{"compound": "4H-SiC", "space_group": "P63mc", "system": "vanadium (V, which isn't a vacancy) on Si's site next to a vacancy of C, 4H polytype, charge +1, spin 1, on the hexagonal site of C and the hexagonal site of Si, about C3v symmetry, nucleus: Si with 4 C at 1.88 to 1.89 Å, 3.28 Å from the atom with the most spin, mean of 3 alike", "method": "DD-PBE0 on HSE06 geometries", "local spin population from Voronoi analysis [electrons]": 0.005}
{"compound": "monoclinic hafnium oxide", "space_group": "No. 14", "system": "Al substitutional on Hf paired with a La substitutional on Hf, charge -1, spin 1/2, about C1 symmetry, nucleus: Hf with 7 O at 2.02 to 2.30 Å, 3.59 Å from the atom with the most spin", "method": "PBEsol on HSE06 geometries", "remark": "this charge is never the stable one", "local spin population from Voronoi analysis [electrons]": 0.001}
{"compound": "ordered Hf0.5Zr0.5O2", "space_group": "No. 7", "system": "La substitutional on Zr paired with a W substitutional on Hf, polar orthorhombic phase, Hf and Zr in alternate (001) planes, charge 0, spin 1/2, about C1 symmetry, nucleus: Hf with 7 O at 2.04 to 2.25 Å, 3.84 Å from the atom with the most spin", "method": "HSE", "local spin population from Voronoi analysis [electrons]": 0.003, "d contribution to the site's PAW-sphere spin magnetisation [electrons]": 0.002}
{"compound": "zinc-blende GaP", "space_group": "F-43m", "system": "Cu on Ga's site, charge 0, spin 1, about C3v symmetry, nucleus: P with 1 Cu at 2.31 Å and 3 Ga at 2.34 to 2.37 Å, 2.31 Å from the atom with the most spin, mean of 3 alike", "method": "PBEsol on HSE06 geometries", "remark": "sensitive to the k-mesh", "local spin population from Voronoi analysis [electrons]": 0.182}
{"compound": "m-zirconia", "system": "Au substitutional on Zr, charge -2, spin 1/2, about C1 symmetry, nucleus: Zr with 7 O at 2.00 to 2.28 Å, 3.67 Å from the atom with the most spin", "method": "HSE", "local spin population from Voronoi analysis [electrons]": 0.007, "N_s↑ − N_s↓ in the atom's PAW sphere [electrons]": 0.001, "d contribution to the site's PAW-sphere spin magnetisation [electrons]": 0.005}
{"compound": "Si2N2O (disilicon dinitride oxide)", "space_group": "No. 36", "system": "C substitutional on N paired with a N-on-O antisite defect, charge +1, spin 1/2, about C1 symmetry, nucleus: Si with 1 O at 1.62 Å and 3 N at 1.72 to 1.76 Å, 5.57 Å from the atom with the most spin", "method": "r2SCAN on HSE06 geometries", "local spin population from Voronoi analysis [electrons]": 0.004}
{"compound": "zircon-type hafnium silicate", "system": "P substitutional on Si paired with a P substitutional on Si, charge -1, spin 1/2, about C1 symmetry, nucleus: P with 3 O at 1.55 to 1.58 Å and 1 P at 2.23 Å, part of the defect, 2.23 Å from the atom with the most spin", "method": "HSE", "remark": "this charge is never the stable one", "local spin population from Voronoi analysis [electrons]": 0.069, "N_s↑ − N_s↓ in the atom's PAW sphere [electrons]": 0.026, "site-projected net spin of p character (PAW sphere) [electrons]": 0.031, "d contribution to the site's PAW-sphere spin magnetisation [electrons]": 0.003}
{"compound": "sapphire (alumina)", "system": "Si substitutional on Al paired with a Zn substitutional on Al, charge -1, spin 1/2, about C1 symmetry, nucleus: Si with 3 O at 1.68 to 1.74 Å, part of the defect and with the most spin", "method": "DD-PBE0 on HSE06 geometries", "remark": "this charge is never the stable one", "local spin population from Voronoi analysis [electrons]": 0.517}
{"compound": "hexagonal La2O3", "space_group": "P-3m1", "system": "Co on La's site, charge 0, spin 2, about Cs symmetry, nucleus: Co with 4 O at 1.83 to 1.95 Å, part of the defect and with the most spin", "method": "PBEsol on HSE06 geometries", "local spin population from Voronoi analysis [electrons]": 2.835}
{"compound": "bixbyite indium oxide", "space_group": "No. 206", "system": "C substitutional on O paired with an interstitial H atom, charge 0, spin 1/2, about C1 symmetry, nucleus: C with 1 H at 1.10 Å and 4 In at 2.16 to 2.48 Å, part of the defect and with the most spin", "method": "r2SCAN on HSE06 geometries", "remark": "this charge is never the stable one", "local spin population from Voronoi analysis [electrons]": 0.642}
{"compound": "cubic diamond (carbon)", "system": "Mo at a substitutional site, charge +1, spin 1/2, about C2v symmetry, nucleus: Mo with 12 C at 1.85 to 2.57 Å, part of the defect and with the most spin", "method": "r2SCAN on HSE06 geometries", "local spin population from Voronoi analysis [electrons]": 0.745}
{"compound": "MgO", "space_group": "Fm-3m", "system": "Sc on Mg's site next to Sc on Mg's site, charge 0, spin 1, about D2h symmetry, nucleus: O with 5 Mg at 2.07 to 2.12 Å and 1 Sc at 2.25 Å, 2.25 Å from the atom with the most spin, mean of 4 alike", "method": "r2SCAN on HSE06 geometries", "local spin population from Voronoi analysis [electrons]": 0.018}
{"compound": "diamond cubic silicon", "space_group": "No. 227", "system": "Be at a substitutional site, charge -1, spin 1/2, about Cs symmetry, nucleus: Si with 4 Si at 2.36 to 2.38 Å, 5.78 Å from the atom with the most spin, mean of 2 alike", "method": "HSE", "remark": "probably depends on the cell's size", "local spin population from Voronoi analysis [electrons]": 0.034, "N_s↑ − N_s↓ in the atom's PAW sphere [electrons]": 0.002, "site-projected net spin of p character (PAW sphere) [electrons]": 0.015, "d contribution to the site's PAW-sphere spin magnetisation [electrons]": 0.001}
{"compound": "beta-gallium oxide", "system": "Cd substitutional on Ga, charge +1, spin 1, on the Ga site with 6 O at a mean 2.00 Å, about Cs symmetry, nucleus: O with 3 Ga at 1.89 to 2.13 Å and 1 Cd at 2.13 Å, 2.99 Å from the atom with the most spin", "method": "r2SCAN on HSE06 geometries", "local spin population from Voronoi analysis [electrons]": 0.247}
{"compound": "wurtzite aluminum nitride", "space_group": "No. 186", "system": "Ca substitutional on Al paired with a Ti substitutional on Al, charge +1, spin 1/2, about C1 symmetry, nucleus: Ti with 4 N at 1.85 to 1.93 Å, part of the defect, 4.76 Å from the atom with the most spin", "method": "r2SCAN on HSE06 geometries", "local spin population from Voronoi analysis [electrons]": 0.000}
{"compound": "zincblende Si0.5Ge0.5", "system": "Mn substitutional on Si, an ordered alloy, charge -1, spin 2, about Cs symmetry, nucleus: Si with 4 Ge at 2.39 to 2.41 Å, 3.94 Å from the atom with the most spin, mean of 2 alike", "method": "HSE", "remark": "may be spin-contaminated", "local spin population from Voronoi analysis [electrons]": -0.012, "N_s↑ − N_s↓ in the atom's PAW sphere [electrons]": 0.002, "site-projected net spin of p character (PAW sphere) [electrons]": -0.003, "d contribution to the site's PAW-sphere spin magnetisation [electrons]": -0.002}